DFT results

DFT-r2SCAN predicts that AgCoAl in I4mm (+4.5% biaxial strain in the (001) plane) (remark: without LO-TO splitting) has a highest zone-center phonon of 300 cm⁻¹.